Simulation summary

| crystal | space group | theory | result |
|---|---|---|---|
| Ca1 H1 La1 N2 | Pmn21, orthorhombic | r²SCAN+rVV10 | magnetic moment 0.00 μB per atom |
| intermetallic Ca2AuIn | Fm-3m, cubic | r²SCAN | cell volume per atom 25.7 Å3/atom |